Simulation summary

| compound | symmetry | system | functional | remark | lattice thermal conductivity along the a axis within a single 100 nm grain [W m⁻¹ K⁻¹] | grain-interior phonon thermal conductivity parallel to b at 100 nm grain size [W m⁻¹ K⁻¹] | lattice thermal conductivity κ_L of an individual 100 nm crystallite along the c axis [W m⁻¹ K⁻¹] |
|---|---|---|---|---|---|---|---|
| Cu₂BeSiTe₄ | No. 121 | 300 K | r²SCAN+rVV10 | - | 6.9 | 6.9 | 4.6 |
| GaSnON | No. 29 | 300 K | r²SCAN+rVV10 | - | 9.8 | 0.95 | 12 |
| NaTlO2 | R-3m | at 300 K | r2SCAN | - | 5.1 | 5.1 | 1.9 |
| Ca₄SiP₄ | No. 137 | 300 K | r2SCAN | - | 3.3 | 3.3 | 2.5 |
| SrCaZnSbAs | No. 36 | 600 K | r²SCAN+rVV10 | - | 1.4 | 0.89 | 0.90 |
| BaMnS2 | Cmcm | at 300 K | r²SCAN+rVV10 | - | 1.7 | 1.0 | 1.0 |
| MgFeSiO4 | Pnma | at 600 K | r²SCAN+U | - | 1.9 | 4.0 | 3.8 |
| beta-zinc tetraborate | - | 300 K | r2SCAN | - | 10 | 10 | 13 |
| CoTeO₄ | No. 10 | 300 K | r²SCAN+U+rVV10 | - | 2.6 | 19 | 7.8 |
| Ba₂La₂NiTe₂O₁₂ | No. 148 | 600 K | r²SCAN+U | - | 1.5 | 1.5 | 1.2 |
| diniobium trioxide | No. 15 | 600 K | r2SCAN | metallic, and in good metals electrons carry most of the heat; by r2SCAN, their part is 11 W/(m K) at 300 K; the lattice part leaves out scattering by electrons, so may be too high | 7.0 | 7.8 | 6.9 |
| BaC4O4 | I4/mcm | at 600 K | r2SCAN | - | 1.2 | 1.2 | 1.9 |
| BaLaAgTe₂S | No. 63 | 300 K | r²SCAN+rVV10 | - | 1.7 | 1.0 | 1.5 |
| calcium cyanate | No. 161 | 300 K | r2SCAN | - | 0.91 | 0.91 | 0.79 |
| Ba₂La₂Mn₄O₁₁ | No. 65 | 600 K | r²SCAN+U | - | 1.9 | 1.7 | 2.4 |
| MgMnN2 | R-3m | at 300 K | r2SCAN | - | 24 | 24 | 12 |
| BaGa2Se4 | Cccm | at 600 K | r²SCAN+rVV10 | - | 1.6 | 0.80 | 0.63 |
| YCu₂O₄ | No. 15 | 300 K | r2SCAN | - | 10 | 11 | 10 |
| K3DySi2O7 | P63/mcm | at 300 K | r2SCAN | - | 1.1 | 1.1 | 1.2 |
| Ba₄BiAsO | No. 107 | 300 K | r²SCAN+rVV10 | - | 0.75 | 0.75 | 0.46 |
| TaVO₄ | No. 14 | 300 K | r²SCAN+U | - | 6.6 | 8.1 | 11 |
| CoCr(BO₃)₂ | No. 148 | 300 K | r²SCAN+U | - | 26 | 26 | 24 |
| PbAc₃Ga₅O₁₄ | No. 150 | 600 K | r2SCAN | - | 0.92 | 0.92 | 1.1 |
| Ba₂LaAlTe₅ | No. 36 | 300 K | r²SCAN+rVV10 | - | 1.8 | 0.41 | 0.64 |